DFT results

With LDA, we obtain for Mn at the Σ3 (112)[1-10] symmetric tilt grain boundary in fcc Cu (substituting for Cu, 3.19 solute atoms per nm²) a magnetic moment of the Mn solute of 3.49 μB.